CH3NHCH2 on Ru(0001) by r2SCAN+rVV10//rev-vdW-DF2 (remark: the same calculation in rev-vdW-DF2 missed its lab check) → ΔE_f (vs. CH4(g), NH3(g), H2(g)) 0.82 eV